Q: What does HSE06 give for a neutral sulfur vacancy (site 2 of 3) in a sheet of ZnPS3 (30 atoms per supercell)?
A: The calculated widest DOS gap near the Fermi level EF is 3.608 eV and the calculated energy of the lowest unoccupied state relative to the highest occupied state is 3.608 eV.

Q: What does HSE06 give for the (110) surface of BaCaAu2 in Fm-3m (10.7 Å film) (remark: doubtful: it includes the strain energy of another functional's geometry)?
A: The surface energy is 0.31 J m⁻².

Q: What does PBEsol give for a substitutional niobium impurity at the tantalum site in orthorhombic Ta2Ru5As in Pbam (1 of 8 replaced)?
A: The substitution energy is 0.19 eV.

Task: estimate the PBEsol result for trigonal Hg8N4I3Cl in P-3m1.
Answer: bulk elastic modulus 57 GPa

Task: estimate the PBEsol result for the (010) surface of V2IrTe6 in C2/m (5.9 Å film).
Answer: avg. NN distance rNN 2.509 angstrom, extent of the slab's atomic coordinates along the surface normal 4.127 angstrom and minimum atomic pair distance r_min 2.258 angstrom

Q: What does LMBJ give for tetragonal In2TeS4 in I4/m?
A: The calculated Eg is 2.24 eV.

Q: What does PBEsol give for the (001) surface of LaZrCu in Cmcm (7.4 Å film)?
A: The surface energy is 1.31 J m⁻².

Q: What does r2SCAN give for LuSi in P21/m?
A: The Debye temperature from elastic constants is 360.5 K.